First-principles data

A metal with a share of the trapped electrons at interstitial H (charge -1; with two electrons trapped on metals) in low-density non-crystalline InGaZnO₄ (mass density 5.53 g/cm³) was studied in r²SCAN ΔSCF (remark: not checked against measurements; a learned potential made the glass; some sites may ionize in a larger cell; some sites aren't minima in HSE06; most sites include a lasting rearrangement of the glass; most sites are probably less stable than at charge +1), where its intersite spread in the chemical shift of the In 3d photoelectron binding energy (1σ, restricted to the 38 sites where that atom is In) equals 0.27 eV.

Within rev-vdW-DF2, substitutional Ti at a lattice site 1.9 Å below the ferromagnetic Co(0001) surface is found to have a h_Ti above the clean-surface top atomic plane of -1.90 Å, an off-centre displacement of the titanium atom of 0.04 Å, a shortest Ti–Co distance of 2.46 Å, a Bader charge on Ti of 1.19 e, a change in the slab's magnetic moment of -4.6 μB and a max. host atom displacement of 0.09 Å.

a vacuum-separated HfO₂ (111) slab containing 2 cation layers and constructed from the monoclinic structure (space group P21/c) (with 4 H2O taken up on each face per 49 Å² cell) was studied in r²SCAN+rVV10 (remark: not checked against measurements), where its eff. coordination no., cation layer 1 from the surface, avg. of both faces equals 6.6.

Within HSE06 on r²SCAN+rVV10 geometries, a free-standing (010) film of 6 cation layers cut from monoclinic (P21/c) ZrO2 (with 2 HCl taken up on each face per 27 Å² cell) (remark: not checked against measurements; sensitive to the arrangement of H; the k-mesh can miss a band edge) is found to have a bulk-referenced electron affinity (average of the two surfaces) of 4.04 eV.

the Al_4 cluster on H-terminated 4H-SiC(0001) (one H per top-layer Si atom) (lowest flat-lying form) was studied in r²SCAN+rVV10, where its minimum Al–Al distance within the cluster equals 2.62 Å, its nearest-neighbour distance to surface H equals 1.99 Å, its cluster charge by Bader (QTAIM) partitioning equals 0.49 e, its μ_spin(cluster), Hirshfeld equals 0.0 μ_B and its adhesion energy from a single-point free-cluster reference at the supported geometry (positive if bound) equals 0.68 eV.

The reaction O-H* + Hf(OtBu)4 → O-Hf(OtBu)3* + tBuOH (Hf(OtBu)4 = tetrakis(tert-butoxo)hafnium) at a full inhibitor layer of bis(dimethylamino)dimethylsilane (bound by SiMe2(NMe2)2 + H* → SiC4H12N* + C2H7N; 2.1 per nm²) on non-crystalline SiO₂ with 4.1 surface OH groups per square nanometer (1.45 nm² cell) was studied in r²SCAN+rVV10 (remark: one patch of a glass that a learned potential made; the slab has a lower form), where its Bader charge of the reacting H atom at the transition state equals 0.66 e and its Bader charge of the reacting Hf atom at the transition state equals 2.66 e.

H adsorbed on clean Pd(111), coverage 1.3 nm⁻² (0.79 nm² cell) was studied in r²SCAN+rVV10 (remark: its electronic state is in doubt; r2SCAN+rVV10's magnetism here may be an artefact), where its Bader charge averaged over added hydrogen atoms that occupy fcc hollow sites and bind 3 Pd each equals -0.11 e and its mean length of the bonds from added H in a face-centred cubic (fcc) hollow to its 3 Pd neighbours equals 1.797 Å.

Within r²SCAN+rVV10, the 2-cation-layer CeO₂(111) slab (fluorite, Fm-3m) in vacuum (bare) (remark: not checked against measurements) is found to have a surface energy per unit area (mean of both faces) of 1.04 J/m2, an energy relative to the bulk cubic (fluorite, Fm-3m) phase of 828.4 meV per cation and a magnitude of the vacuum-level offset between the two faces of 0.00 eV.

the elementary step CH₂C(C)O* + O* → CHC(C)O* + OH* on Mo(110) was studied in RPBE//rev-vdW-DF2 (remark: not checked against measurements), where its surface reaction energy ΔE, each adsorbate in its own cell equals 1.32 eV.

Within RPBE//rev-vdW-DF2, WOCl₃* → WCl₃* + O* on W(110) (remark: this method puts whole depositions too far uphill) is found to have a surface reaction energy ΔE, each adsorbate in its own cell of -0.35 eV.

Within r²SCAN+rVV10//rev-vdW-DF2, CF₂C(O)CCO* on Cu(111) (remark: the same calculation in rev-vdW-DF2 missed its lab check) is found to have a formation energy with H₂O(g), CH₄(g), HF(g) and H₂(g) as reference species of 9.24 eV.

Within ωB97M-V//ωB97X-D3(BJ), e + InBrI → Br + InI+ + 2e (dissociative ionization, gas phase) (remark: not checked against measurements) is found to have a 0 K thermochemical limit for the reaction of 10.25 eV.

Within transition-state theory on ωB97M(2)//PBE0-D3(BJ), the gas-phase reaction Zn(iPr)2 → ZnH(iPr) + propene (remark: not checked against measurements) is found to have a log10 of the high-pressure-limit unimolecular rate constant k∞ in s⁻¹ at 200 °C of -7.8, a log10 of the high-pressure-limit unimolecular rate constant k∞ in s⁻¹ at 300 °C of -4.1 and a log10 of the high-pressure-limit unimolecular rate constant k∞ in s⁻¹ at 400 °C of -1.5.

the elementary step CH₃NC(C)O* + * → CH₃NCO* + C* on Ru(10-11) was studied in r²SCAN+rVV10//rev-vdW-DF2 (remark: not checked against measurements), where its surface reaction energy ΔE, each adsorbate in its own cell equals -0.73 eV.

A Cr interstitial in sapphire (alumina) was studied in DD-RSH-CAM (remark: a lower state may be missing; a further charge may be stable; this method missed its lab check), where its lowest stable charge state equals 0.00 e.

N on O's site next to a vacancy of O in Si2N2O (space group Cmc21) (charge 0, spin 1/2, about Cs symmetry, nucleus: N with 3 Si at 1.72 to 1.73 Å, 2.74 Å from the atom with the most spin, mean of 2 alike) was studied in HSE06, where its ¹⁴N principal hyperfine coupling constant (smallest in magnitude) equals -0.25 MHz, its ¹⁴N HFC principal value Aii (second largest in magnitude) equals -0.37 MHz, its largest-magnitude principal component of the nitrogen-14 hyperfine interaction equals 5.22 MHz and its core-polarization correction to the ¹⁴N Fermi-contact hyperfine coupling equals -1.67 MHz.

Within harmonic transition-state theory on rev-vdW-DF2, TiBr₄* + SiI₃* → TiBr₃* + SiBrI₃* on C54-TiSi₂(111) (Si termination) (remark: this method missed its lab check on barriers; further bonds break past the saddle) is found to have a log10 of the forward rate constant in s⁻¹ at 200 °C, per site at unit coverages of 3.9, a log10 of the forward rate constant in s⁻¹ at 300 °C, per site at unit coverages of 5.6, a log10 of the forward rate constant in s⁻¹ at 400 °C, per site at unit coverages of 6.8 and a base-10 logarithm of the per-site reverse rate constant in s⁻¹ at 300 °C and unit coverages of 13.1.

Within r²SCAN + Boltzmann transport with a constant relaxation time, alpha-Al₁₁La₃ (r2SCAN structure, axes a < b < c) (remark: this method missed its lab check on Hall coefficients for a constant mean free path; the mean Hall coefficient's sign depends on the scattering that is assumed) is found to have an ordinary Hall coefficient R0 at 295 K in a weak field parallel to a (negative for electron-like carriers) of -2.18 ×10⁻¹⁰ m³/C, a normal Hall coefficient at 295 K (low field along b, negative for n-type conduction) of 1.50 ×10⁻¹⁰ m³/C, a normal Hall coefficient at 295 K in a weak magnetic field parallel to c (negative for n-type conduction) of 0.920 ×10⁻¹⁰ m³/C and an ordinary Hall effect (OHE) coefficient averaged over orientations at 295 K (weak field, negative for electrons) of 0.080 ×10⁻¹⁰ m³/C.

Within optB88-vdW//rev-vdW-DF2, nickel trialuminide (NiAl₃) (space group Pnma, #62) is found to have a ΔfH at T = 298 K within the harmonic approximation of -0.429 eV per atom.

a fully strained (unrelaxed in-plane) epitaxial Zn layer on Cu(100) (3 monolayers) was studied in r²SCAN+rVV10, where its workfunction equals 4.54 eV, its closest film–substrate contact to Cu, first film layer equals 2.58 Å, its net Bader charge per atom of the first layer equals 0.07 e and its magnitude of the topmost atomic layer's Hirshfeld magnetic moment per atom (spin only) equals 0.00 μ_B.

Within r2SCAN, tantalum (Ta) (space group Im-3m, #229) (in hydrostatic tension) (remark: past the first instability in r2SCAN) is found to have a volumetric strain at 20% mean normal strain of 72.8 % and a volumetric strain at 22% mean normal strain of 81.6 %.

Slip by 1/3[1-100] on (0001) in BeO (space group P63mc) (in the glide set, under 2% tensile biaxial strain in the plane) was studied in PBEsol on r²SCAN geometries (remark: not checked against measurements), where its γus (normal relaxation only) equals 1478 mJ/m² and its generalized stacking fault energy (GSFE) at the end of the slip path, relaxed only normal to the fault plane equals 95.0 mJ/m².

Within rev-vdW-DF2, a cluster of 5 Ir atoms on graphene (lowest form found, unreacted with the surface) (remark: the same calculation in r2SCAN+rVV10 missed its lab check) is found to have a cluster binding energy per atom vs. separated adatoms on the surface (positive = bound) of 2.75 eV, an E_detach (one atom to an isolated adatom) of 3.58 eV, a ΔE per atom relative to bulk metal of 3.44 eV, a cohesive energy per atom of the adsorbed cluster, including its bonding to the surface, vs. free atoms (positive = bound) of 4.27 eV and a fragmentation energy into adsorbed clusters of 3 and 2 atoms of 4.07 eV.

Within r²SCAN on r²SCAN+rVV10 geometries, the reaction Si-C + HCl → Si-Cl + H-C of one molecule with one Si-C bond in Si₃₆N₂₂C₂₈H₅₄ model of a-SiCN:H at 39 at% H (at one 1.92 Å bond picked for a low transition state, with the attacked Si bonded to 2 N and 2 C, and the leaving C to 1 H and 3 Si at angles of 93°, 102° and 146° to the bond) (remark: the same calculation in r2SCAN+rVV10 missed its lab check on reaction energies; the glass is a bond-switching model) is found to have a net reaction energy E_rxn (reference: molecule in vacuum and empty glass matrix, negative values favorable) of -0.83 eV.